Computed values

formula & symmetry & case & method & remark & result \\
\hline
Mo2RuNi & I4/mmm & - & DFT-LDA & - & electronic density of states near the Fermi level (within about 0.2 eV) 0.556 states/eV per atom; average electron speed at the Fermi level 6.070 10⁵ m/s \\
HgZnCdSSe2 & P1 & - & DFT (PBEsol) & doubtful: it relaxed to a cell whose proportions differ from the given one's by over 8% & Debye temperature derived from elastic moduli 200.8 K \\
Sr2Au6Ge3 & P31m & Zn substituting for Au (3-fold site), 1 in 18 & HSE06 hybrid DFT & - & electronic density of states near the Fermi level (within about 0.4 eV) 0.341 states/eV per atom \\
Ba$_3$NF$_3$ & P2$_1$/m & Se$_{\mathrm{N}}$ defect, 1 in 4 & DD-r²SCANH & - & calculated largest energy gap near the Fermi level 1.449 eV; calculated HOMO-LUMO energy gap ΔE$_{HL}$ 1.239 eV; total spin moment m$_s$ of the cell 1 μB; largest atomic spin magnetic moment 0.032 μB \\
CaZrCu$_2$ & P4/mmm & neutral Cu$_{\mathrm{Zr}}$ defect, 32-atom cell, from the pure elements & r²SCAN+SOC & doubtful: it includes the strain energy of another functional's geometry & E$_f$ 1.04 eV \\
Rh2O3(II)-type diiron trioxide & - & Se$_{\mathrm{O}}$ defect (site 1 of 2), 1 in 24 & r²SCAN+rVV10 & doubtful: the run may have ended in a false, metastable or unconverged electronic or spin state & total spin moment m$_s$ of the cell 76 μB \\
YCu3Ga2 & P63/mmc & (10-10) surface, 3.5 Å film & HSE06 hybrid DFT & - & calculated band gap 0.00 eV \\
RbMnCl$_2$Br & I4/mcm & neutral V$_{\mathrm{Rb}}$ defect, 40-atom cell & DD-r²SCANH & - & calculated largest energy gap near the Fermi level 4.702 eV; total spin moment m$_s$ of the cell 1 μB; largest atomic spin magnetic moment 4.584 μB \\
LaPt$_4$Zn & Cmmm & Cu$_{\mathrm{Zn}}$ defect, 1 in 6 & r²SCAN+SOC & doubtful: it includes the strain energy of another functional's geometry & substitution energy E$_{sub}$ 0.73 eV \\
wolframite-type MgWO4 & P2/c & La substituting for W, 1 in 8 & HSE06 hybrid DFT & doubtful: two programs disagree under PBEsol & substitution energy E$_{sub}$ 5.25 eV \\
YPd$_2$Sn & - & (110) slab, about 7 Å thick, with Rh for the outermost Pd & rev-vdW-DF2 & - & calculated band gap 0.00 eV \\
Ti$_8$Al$_3$ & C2/m & - & r2SCAN meta-GGA & - & electronic density of states near the Fermi level (within about 0.4 eV) 0.986 states/eV per atom \\
Y$_5$Ir$_2$In$_4$ & Pbam & neutral In$_{\mathrm{Ir}}$ defect, 44-atom cell & HISS & - & electronic density of states near the Fermi level (within about 0.4 eV) 0.393 states/eV per atom \\
Pb3Sn2Se2Te3 & C2/m & (100) surface, 12.8 Å film & rSCAN & - & electron affinity 4.01 eV \\
Pd3Al & Pm-3m & - & r2SCAN meta-GGA & - & unit cell dimension a 3.874 Å; theoretical density 9.888 g/cm^3; average nearest-neighbor distance 2.739 Å; mean separation ⟨d⟩ between aluminum and its 12 closest neighbors 2.739 Å \\
In$_2$TeSe & Cm & 2D sheet, 2 layers & r²SCAN+D3(BJ) & - & energy of cleavage 0.37 J m-2 \\
MgLa2Al7 & P-4m2 & - & DFT (PBEsol) & - & electronic density of states near the Fermi level (within about 0.4 eV) 0.462 states/eV per atom \\
Ba2TiMoO6 & I4/mmm, no. 139 & Cl_O, 1 out of 18 & optB88-vdW & doubtful: it includes the strain energy of another functional's geometry & substitution energy E$_{sub}$ 3.81 eV \\
Sc$_2$PbHfO$_6$ & R3 & Cd$_{\mathrm{Sc}}$ defect (site 2 of 2), 1 in 8 & r²SCAN+rVV10 & - & total spin moment m$_s$ of the cell 1 μB; largest atomic spin magnetic moment 0.172 μB \\
Ni$_2$PtF$_8$ & - & (001) slab, about 8 Å thick (on the ordered crystal's own axes) & DFT (PBEsol) & not the ground state & electron affinity 6.18 eV \\
Ga$_3$B$_5$In$_4$P$_8$As$_4$ & C2 & - & r2SCAN meta-GGA & doubtful & hole conductivity effective mass (directional harmonic mean) 0.441 m_e \\
CdCN$_2$ (cadmium carbodiimide) & R-3m & Al$_{\mathrm{Cd}}$ defect, 1 in 8 & r2SCAN meta-GGA & - & unit cell dimension a 3.515 Å; c-axis length 14.38 Å; average of the 6 shortest interatomic distances from the doping site 2.043 Å; relative change in volume per atom -2.936 % \\
MgZr$_3$Ti$_2$ & P4/mmm & (1 1 0) face, 4.3 Å film & HSE06 hybrid DFT & - & electronic density of states near the Fermi level (within about 0.2 eV) 0.825 states/eV per atom \\
NiAs-type PtSn & - & W$_{\mathrm{Pt}}$ defect, 1 in 16 & r²SCAN-L & doubtful: it includes the strain energy of another functional's geometry & substitution energy E$_{sub}$ 3.13 eV \\